First-principles data

Formula	Symmetry	Functional	Remark	Formation energy [eV per atom]	observed
MgCdSc3Ag	I4/mmm	rSCAN	doubtful: it includes the strain energy of another functional's geometry	-0.23	-
Ta3Nb4N7	I4/mmm	PET-OMAD-S (machine-learned potential)	-	-1.19	-
Sr2YS3	P-3m1	SevenNet-0 (machine-learned potential)	-	-2.06	-
NiSn	P6/mmm	SevenNet-0 (machine-learned potential)	-	-0.27	NiSn (phase not stated): formation enthalpy = -62.7 kJ/mol, or -0.325 eV/atom (298 K)
Zr4Ir4Fe3Co	P2/m	DFT (PBEsol)	-	-0.59	-
LiCdBO3	P-1	SevenNet-0 (machine-learned potential)	-	-1.99	-
MnRh6Cd5	Cmmm	DFT (r2SCAN)	-	-0.13	-
Sr2N2Cl	C2/c	PET-OMat-S (machine-learned potential)	-	-1.26	-
ordered Mg0.5Zn2.5BN3	I4/mmm	MACE-MPA-0 (machine-learned potential)	-	-0.16	-
Y8CoAgAu	Cm	DFT (r2SCAN)	-	-0.25	-
MgOsO4	Cmmm	hybrid DFT (HSE06)	doubtful: it includes the strain energy of another functional's geometry	-1.53	-
NbPtS2Se2	Pm	r2SCAN+D3(BJ)+SOC	doubtful: it includes the strain energy of another functional's geometry	-0.69	-
Hf4Mn2FeCo5	C2/m	hybrid DFT (HSE06)	doubtful: it includes the strain energy of another functional's geometry	-0.06	-
CsCaSbCl6	P312	DFT (r2SCAN)	-	-1.89	-
CdSe	P4_2/mnm	DFT (r2SCAN)	-	-0.71	CdSe (hexagonal, P63mc): formation enthalpy = -144.8 kJ/mol, or -0.7504 eV/atom (298 K)
Ru5Ir2Ni3	P3m1	OFR2	doubtful: it includes the strain energy of another functional's geometry	0.05	-
Cs4IrO4	C2/m	hybrid DFT (HSE06)	doubtful: it includes the strain energy of another functional's geometry	-1.14	-
Cs2UI2Br4	I4/mmm	hybrid DFT (HSE06)	doubtful: it includes the strain energy of another functional's geometry	-1.78	-
InPS2Se2	C2	r2SCAN-L	doubtful: it includes the strain energy of another functional's geometry	-0.40	-
K7LiO4	P-43m	PBEsol+D3(BJ)	doubtful: it includes the strain energy of another functional's geometry	-1.18	-
Ba2SiSeS4	Cm	DFT (r2SCAN)	-	-1.54	-
YLuW2N6	C2/c	DFT (PBEsol)	-	-1.06	-
V4NiPd2	Cmmm	DFT (PBEsol)	-	-0.08	-
NdY3S6	P2_1/m	MACE-MPA-0+D3(BJ) (machine-learned potential)	-	-2.25	-